Simulation summary

According to r2SCAN+rVV10, CuC2O2N2H10Cl2 (P-1) has a √⟨u_a²⟩ of Cu at 298 K of 0.143 Å, a root-mean-square displacement of copper atoms along b at 298 K of 0.131 Å, an rms thermal displacement of Cu atoms parallel to c at 298 K of 0.131 Å, a √⟨u_a²⟩ of C at 298 K of 0.158 Å, a root-mean-square displacement of carbon atoms along b at 298 K of 0.164 Å and an rms thermal displacement of C atoms parallel to c at 298 K of 0.129 Å.

According to r2SCAN, SmBi2O4Br (P4/mmm) has a frequency of the most intense IR-active phonon of 267 1/cm, an IR intensity of the most intense mode of 4834 km/mol, a ΣI_IR of 7220 km/mol and a largest ωLO among the polar modes of 524 1/cm.

According to r2SCAN, ZnGeN2 (I-42d) has a ΔEf of -0.33 eV atom⁻¹.

At the r2SCAN level, rock-salt CdS (Fm-3m) shows a constant-volume temperature coefficient of the bandgap at 300 K of 0.40 meV/K, a constant-volume zero-point band-gap renormalisation of -30 meV and a constant-volume vibrational band-gap renormalisation at 300 K of 77 meV.

At the r2SCAN+U level, spinel CoCr2O4 (evaluated at temperature T = 600 K) shows a third-order anharmonic force in classically sampled thermal configurations as a percent of the harmonic force of 20, a 100 × τ_4ph⁻¹/τ_total⁻¹ for heat-carrying modes of 7 and a percentage of lattice thermal conductivity from wave-like tunnelling of 3.

According to r2SCAN, clinopyroxene CaMgGe2O6 has a phonon cutoff frequency of 912 1/cm, a highest zone-centre LO frequency of 912 1/cm, a mean phonon frequency of 392 1/cm, a θD (from mean phonon frequency) of 753 K, a widest phononic band gap of 83 1/cm and a zero-point vibrational energy of 73.0 meV/atom.

According to r2SCAN, BaZnMo2O8 (P-3m1) (remark: has imaginary modes) has a most negative phonon frequency of -48 1/cm and a phonon cutoff frequency of 973 1/cm.

At the r2SCAN level, Ba2AlRuO6 (Fm-3m) shows a per-axis rms displacement of Ba atoms from equilibrium at 0 K of 0.032 Å, a per-axis rms displacement of Al atoms from equilibrium at 0 K of 0.047 Å, a per-axis rms displacement of Ru atoms from equilibrium at 0 K of 0.028 Å and a per-axis rms displacement of O atoms from equilibrium at 0 K of 0.055 Å.

At the r2SCAN+SOC level, electrons in Pb2O(SO4) (C2/m) shows a peak τ-scaled power factor σS²/τ at 300 K of 4.0 ×10¹⁰ W/(m K² s), a peak τ-scaled power factor σS²/τ at 600 K of 10 ×10¹⁰ W/(m K² s) and a peak τ-scaled power factor σS²/τ at 900 K of 16 ×10¹⁰ W/(m K² s).

According to r2SCAN+rVV10, BaYAgSe3 (Cmcm) has a √⟨u_a²⟩ of Ag at 298 K of 0.127 Å, a root-mean-square displacement of silver atoms along b at 298 K of 0.124 Å, an rms thermal displacement of Ag atoms parallel to c at 298 K of 0.115 Å, a √⟨u_a²⟩ of Ba at 298 K of 0.094 Å, a root-mean-square displacement of barium atoms along b at 298 K of 0.105 Å and an rms thermal displacement of Ba atoms parallel to c at 298 K of 0.137 Å.

At the r2SCAN+rVV10 level, Zn2P2S6 (R-3) shows a per-axis rms displacement of Zn atoms from equilibrium at 0 K of 0.056 Å, a per-axis rms displacement of P atoms from equilibrium at 0 K of 0.046 Å and a per-axis rms displacement of S atoms from equilibrium at 0 K of 0.054 Å.

At the HSE06+SOC level, electrons in Sr4LaO(BO3)3 (Cm) shows a Seebeck coefficient S at T = 900 K and doping concentration 1e+18 cm⁻³ of -567 uV/K, a Seebeck coefficient S at T = 900 K and doping concentration 1e+19 cm⁻³ of -370 uV/K, a Seebeck coefficient S at T = 900 K and doping concentration 1e+20 cm⁻³ of -185 uV/K and a Seebeck coefficient S at T = 900 K and doping concentration 1e+21 cm⁻³ of -58 uV/K.